Calculations on Nb₂K₃AsSe₁₁ (Cc) with r2SCAN+rVV10 yield an EFG V_zz (As) of -16.9 ×10²¹ V/m², an As quadrupolar asymmetry parameter η_Q of 0.56, a magnitude of the As quadrupole coupling constant of 127 MHz and a highest-frequency As NQR line of 66.8 MHz.